First-principles data

Formula, Symmetry, Case, Functional, Remark, Result, observed
a (110) superlattice of rutile TiO2 and HfO2, -, "2 and 2 cation planes in turn, stress-free, space group P-1, the ideal rutile cell's axes a ≤ b, single domain at 0 K and fixed strain", LDA, the same calculation in r2SCAN+rVV10 missed its lab check; undoped rutile TiO2 comes out much too soft, secant permittivity along the layer normal between ±1 MV/cm 43.3; P(1 MV/cm) − P(0) normal to the layers 3.75 μC cm⁻²; capacitive energy density with an electric field of 1 MV/cm across the layers 1.87 J/cm³, -
zinc-blende AlP, F-43m, -, HSE06 (partly with r2SCAN force constants) + Boltzmann transport (3- and 4-phonon and isotope scattering), only informally compared with measurements, phonon heat conductivity at a temperature of 200 K 191 W/m·K; phonon heat conductivity at a temperature of 300 K 105 W/m·K; phonon heat conductivity at a temperature of 400 K 72.1 W/m·K; phonon heat conductivity at a temperature of 600 K 43.6 W/m·K, thermal conductivity 92 W/(m K) (cubic)
"a-InGaZnO4 (low density, 4.75 g/cc)", -, "O atom (bonded to 2 Ga; to 2 Ga and 1 Zn without the defect; 2.90 Å from the defect) at interstitial H (charge +1; as a hydroxyl; nearest metals Zn at 2.4 Å, Ga at 2.5 Å, Zn at 2.7 Å, Zn at 3.3 Å and Zn at 3.3 Å)", r²SCAN, "not checked against measurements; a learned potential made the glass; includes a lasting rearrangement of the glass; without the cell's charged background, about 0.2 eV higher per unit of positive charge; with the core hole its sign may differ", "ΔEB(O 1s, initial state) with respect to the pristine-film O average -0.28 eV; initial-state chemical shift of the O 1s XPS binding energy from the same atom's defect-free value -0.70 eV", -
non-crystalline SiO2 carrying 4.1 Si-CH3 moieties per nm², -, "etch step (*O)2Si(CH3)2 + HF(g) → (*O)2SiF(CH3) + CH4(g) (HF replacing CH3), site: Si, initial bonds: O 1.64 Å, O 1.65 Å, C 1.84 Å, C 1.85 Å, bond broken: 1.84 Å, cell area: 1.45 nm²", r2SCAN+rVV10, one patch of a glass that a learned potential made; one site of one small amorphous model, Si-F distance at the transition state (a bond that the reaction forms) 2.03 Å; C-H distance at the transition state (a bond that the reaction forms) 1.25 Å; scissile F–H bond length in the transition structure 1.28 Å; scissile Si–C bond length in the transition structure 2.08 Å; transition-state imaginary frequency ν‡ (lower limit) 623 1/cm, -